First-principles data

According to harmonic transition-state theory on rev-vdW-DF2, the decomposition of HCN* to CH* and N* on the Sc/Si-terminated (010) surface of ScSi indexed with c < a < b (remark: this method missed its lab check on barriers) has a log10 of the forward rate constant in s⁻¹ (200 °C) of 4.0, a log10 of the forward rate constant in s⁻¹ (300 °C) of 5.5, a log10 of the forward rate constant in s⁻¹ (400 °C) of 6.5 and a log10 of the reaction probability per collision from the gas (300 °C) of 0.0. According to harmonic transition-state theory on rev-vdW-DF2, the elementary step Si$_{2}$H$_{6}$* → SiH$_{3}$SiH$_{2}$* + H* on CoSi(100) (Co/Si termination) precovered with 1.9 ethylcyclopentadienyl (EtCp) per nm² (simulation cell of 1.56 nm² in the surface plane) (remark: this method missed its lab check on clean surfaces' barriers; it may split as it lands) has a log10 of the forward rate constant in s⁻¹ (200 °C) of 11.0, a log10 of the forward rate constant in s⁻¹ (300 °C) of 11.4 and a log10 of the forward rate constant in s⁻¹ (400 °C) of 11.7. At the harmonic transition-state theory on r²SCAN+rVV10//rev-vdW-DF2 level, the reaction Ir(MeCp)(cod)* → Ir(cyclo[CCH2CH2CHCHCH2CH2CH])(MeCp)* + H* on Ir(111) precovered with 7.4 O per nm² (1.61 nm² cell, cod: 1,5-cyclooctadiene) (remark: the same calculation in rev-vdW-DF2 missed its lab check on clean surfaces' barriers; includes a transfer of charge that depends on the cell, and is probably overstated; may be too fast, as any rise to the separated fragments isn't counted) shows a log10 of the forward rate constant in s⁻¹ (200 °C) of 2.7, a log10 of the forward rate constant in s⁻¹ (300 °C) of 4.5 and a log10 of the forward rate constant in s⁻¹ (400 °C) of 5.7. According to harmonic transition-state theory on r²SCAN+rVV10//rev-vdW-DF2, the reaction Ni(iPr-dad)2* → Ni(CH3CH(CH2)NCHCHNCH(CH3)CH3)(iPr-dad)* + H* on Al-terminated NiAl(100) (iPr-dad: 1,4-diisopropyl-1,4-diazabutadiene) (remark: the same calculation in rev-vdW-DF2 missed its lab check on barriers) has a log10 of the forward rate constant in s⁻¹ (200 °C) of 1.3, a log10 of the forward rate constant in s⁻¹ (300 °C) of 3.3, a log10 of the forward rate constant in s⁻¹ (400 °C) of 4.8, a log10 of the backward rate constant in s⁻¹ (300 °C, per site at unit coverages) of -29.8 and a log10 of the reaction probability per collision from the gas (300 °C) of 0.0. According to harmonic transition-state theory on r²SCAN+rVV10//rev-vdW-DF2, the reaction IrF2* + H* → IrF* + HF* on Si-terminated IrSi(011) (axes b < a < c) precovered with 10.2 F per nm² (simulation cell of 1.57 nm² in the surface plane) (remark: the same calculation in rev-vdW-DF2 missed its lab check on clean surfaces' barriers; the surface itself rearranges; the layer rearranges into a lower form than its reference; an adsorbed state may be short-lived; the layer has a lower arrangement that the search missed; the search may have missed a lower arrangement of the layer; may include a further rebuilding of the surface) has a log10 of the forward rate constant in s⁻¹ (200 °C, per site at unit coverages) of 4.3, a log10 of the forward rate constant in s⁻¹ (300 °C, per site at unit coverages) of 6.2 and a log10 of the forward rate constant in s⁻¹ (400 °C, per site at unit coverages) of 7.5. According to harmonic transition-state theory on optB88-vdW//rev-vdW-DF2, the reaction SiCl4* → SiCl3* + Cl* on Ni(111) (remark: the same calculation in rev-vdW-DF2 missed its lab check on barriers) has a log10 of the forward rate constant in s⁻¹ (200 °C) of 8.2, a log10 of the forward rate constant in s⁻¹ (300 °C) of 8.9, a log10 of the forward rate constant in s⁻¹ (400 °C) of 9.5, a log10 of the backward rate constant in s⁻¹ (300 °C, per site at unit coverages) of -3.8 and a log10 of the reaction probability per collision from the gas (300 °C) of -2.1. At the harmonic transition-state theory on RPBE//rev-vdW-DF2 level, the reaction Ru(acac)2(CO)2* → Ru(acac)(CO)2* + acac* on Ru(10-15) precovered with 10.6 B per nm² (1.69 nm² cell, acac: acetylacetonate) (remark: the surface itself rearranges; the barrier may be too high, as the path starts above the reactants' lowest state; the search may have missed a lower arrangement of the layer; DFT didn't follow the whole path; may be too fast, as any rise to the separated fragments isn't counted) shows a log10 of the forward rate constant in s⁻¹ (200 °C) of 2.3, a log10 of the forward rate constant in s⁻¹ (300 °C) of 4.0 and a log10 of the forward rate constant in s⁻¹ (400 °C) of 5.2. According to harmonic transition-state theory on rev-vdW-DF2, the step Al(CH$_{3}$)I$_{2}$* → AlI$_{2}$* + CH$_{3}$* on the (001) surface of η2-CuAl (b < c < a) with Al/Cu termination (remark: this method missed its lab check on barriers) has a log10 of the forward rate constant in s⁻¹ (200 °C) of 6.1, a log10 of the forward rate constant in s⁻¹ (300 °C) of 7.2, a log10 of the forward rate constant in s⁻¹ (400 °C) of 8.0, a log10 of the backward rate constant in s⁻¹ (300 °C, per site at unit coverages) of 8.5 and a log10 of the reaction probability per collision from the gas (300 °C) of 0.0. At the harmonic transition-state theory on optB88-vdW//rev-vdW-DF2 level, the reaction Si3H8* → SiH3SiH2SiH2* + H* on Ni/Si-terminated NiSi(111) precovered with 1.3 iPr-amd per nm² (1.54 nm² cell, iPr-amd: N,N'-diisopropylacetamidinate) (remark: the same calculation in rev-vdW-DF2 missed its lab check on clean surfaces' barriers; an adsorbed state may be short-lived; only a state on top of the layer, and a chemisorbed one may have been missed; it may split as it lands; getting through the layer probably has a higher barrier) shows a log10 of the forward rate constant in s⁻¹ (200 °C) of 9.7, a log10 of the forward rate constant in s⁻¹ (300 °C) of 10.0 and a log10 of the forward rate constant in s⁻¹ (400 °C) of 10.3. According to harmonic transition-state theory on r²SCAN+rVV10//rev-vdW-DF2, SiClCH₃* → SiCH₃* + Cl* on the Si/Ti-terminated C54-TiSi₂(131) surface (lattice parameters a < b < c) (remark: the same calculation in rev-vdW-DF2 missed its lab check on barriers) has a log10 of the forward rate constant in s⁻¹ (200 °C) of 11.5, a log10 of the forward rate constant in s⁻¹ (300 °C) of 11.6, a log10 of the forward rate constant in s⁻¹ (400 °C) of 11.6 and a log10 of the backward rate constant in s⁻¹ (300 °C, per site at unit coverages) of 1.5. According to harmonic transition-state theory on RPBE//rev-vdW-DF2, the reaction between surface-bound MoBr$_{2}$ and one hydrogen adatom that leaves MoBr and HBr adsorbed on the Si-terminated (10$\bar{1}$1) face of hexagonal MoSi$_{2}$ has a log10 of the forward rate constant in s⁻¹ (200 °C, per site at unit coverages) of 1.7, a log10 of the forward rate constant in s⁻¹ (300 °C, per site at unit coverages) of 3.7, a log10 of the forward rate constant in s⁻¹ (400 °C, per site at unit coverages) of 5.2 and a log10 of the backward rate constant in s⁻¹ (300 °C, per site at unit coverages) of 11.0. According to harmonic transition-state theory on rev-vdW-DF2, WF$_{6}$* + H* → WF$_{5}$* + HF* on W(110) (remark: this method missed its lab check on barriers; an adsorbed state has a lower form, perhaps behind a barrier; only an estimate, as no saddle converged; further bonds break past the saddle) has a log10 of the forward rate constant in s⁻¹ (200 °C, per site at unit coverages) of 4.4, a log10 of the forward rate constant in s⁻¹ (300 °C, per site at unit coverages) of 5.9 and a log10 of the forward rate constant in s⁻¹ (400 °C, per site at unit coverages) of 6.9.